First-principles data

Li4Pt(C6H4O2N)(C6H4O3N)3·4H2O (P1) by r²SCAN+D4 -> net magnetic moment 0.0 μB/atom
TlMg5Cd3Se9 (P1) by HSEsol -> formation energy -1.0 eV/atom